DFT results

Task: estimate the r2SCAN meta-GGA result for orthorhombic Sr-Cu-Ag compound SrCu3Ag2 (space group Imm2, #44).
Answer: calculated bandgap 0.00 eV

Q: What does DFT (PBEsol) give for cubic Al4P3N (space group P-43m, #215)?
A: The calculated bandgap is 0.42 eV.

Q: What does GW (G0W0@PBEsol) give for monoclinic SrCa2PbTeSe3 (space group Pm, #6)?
A: The calculated bandgap is 2.84 eV.

Q: What does HSE06 hybrid DFT give for SnNb2O6 (space group C2/c)?
A: The calculated bandgap is 2.50 eV.
Measurements on it find an optical gap of 2.3 eV (powder, diffuse reflectance).

Q: What does HSEsol give for WCu2 (space group I4/mmm)?
A: The calculated bandgap is 0.00 eV.

Task: estimate the HSE06+D3 result for monoclinic Mo2SSe2Te (space group Pm, #6) (+1% biaxial strain in the (001) plane).
Answer: calculated bandgap 1.29 eV

Q: What does HSE06 hybrid DFT give for rhombohedral PtNi3S6 (platinum nickel sulfide) (space group R3, #146)?
A: The calculated bandgap is 0.00 eV.

Task: estimate the HSE06 hybrid DFT result for Ca5Mg (space group P4/mmm).
Answer: calculated bandgap 0.00 eV

Task: estimate the evGW@r2SCAN result for Ba2Ca4Se5S (space group C2).
Answer: calculated bandgap 4.02 eV

Q: What does vdW-DF-C09 give for orthorhombic Cu2GeSSe2 (space group Cmc2_1, #36) (+1.2% biaxial strain in the (010) plane) (remark: doubtful: the gap is so narrow that the bands may be crossed or inverted)?
A: The calculated bandgap is 0.03 eV.

Q: What does HSE06 hybrid DFT give for rhombohedral KHSe (space group R3m, #160)?
A: The calculated bandgap is 3.70 eV.

Q: What does r2SCAN meta-GGA give for rhombohedral Y2SSe2 (space group R-3m, #166) (on the lattice of Bi2SSe2)?
A: The calculated bandgap is 2.14 eV.

Q: What does HSE06 hybrid DFT give for orthorhombic Cu-In compound Cu2In (space group Cmcm, #63) (at 4 GPa)?
A: The calculated bandgap is 0.00 eV.

Task: estimate the HSE06 hybrid DFT result for monoclinic HfSn2Se6 (hafnium tin selenide) (space group C2/m, #12) (on the lattice of TiSn2Se6).
Answer: calculated bandgap 0.71 eV

Q: What does HSE06 hybrid DFT give for orthorhombic La-Co-Pd compound LaCo3Pd2 (space group Cmmm, #65) (-3% uniaxial strain along [010])?
A: The calculated bandgap is 0.00 eV.

Q: What does vdW-DF-C09 give for cubic ZnCu3O4 (zinc copper oxide) (space group Pm-3m, #221)?
A: The calculated bandgap is 0.00 eV.

Q: What does HSE06 hybrid DFT give for monoclinic Mg4TaNbN6 (magnesium tantalum niobium nitride) (space group Cm, #8) (+2.4% biaxial strain in the (100) plane)?
A: The calculated bandgap is 3.87 eV.

Task: estimate the r2SCAN meta-GGA result for tetragonal KNaCdS2 (potassium sodium cadmium sulfide) (space group I-4m2, #119).
Answer: calculated bandgap 1.96 eV

Task: estimate the PBEsol+DMFT result for tetragonal Ba2VO4 (barium vanadium oxide) (space group I4/mmm, #139) (+1% biaxial strain in the (100) plane).
Answer: calculated bandgap 0.27 eV

Q: What does DFT (PBEsol) give for trigonal CsGeSbI6 (space group P312, #149) (at 3 GPa)?
A: The calculated bandgap is 1.81 eV.

Q: What does HISS give for trigonal ReWSe2Te2 (space group P3m1, #156)?
A: The calculated bandgap is 0.00 eV.

Task: estimate the MS2 result for tetragonal AlBAs2 (space group P-4m2, #115) (+1.6% uniaxial strain along [001], other dimensions held).
Answer: calculated bandgap 0.98 eV

Q: What does HISS give for tetragonal Mg-Ti-W compound MgTi2W (space group P4/mmm, #123)?
A: The calculated bandgap is 0.00 eV.

Task: estimate the HSE06 hybrid DFT result for orthorhombic Hg2Zn3S2Te3 (space group Imm2, #44) (+2% uniaxial strain along [100], other dimensions held).
Answer: calculated bandgap 0.75 eV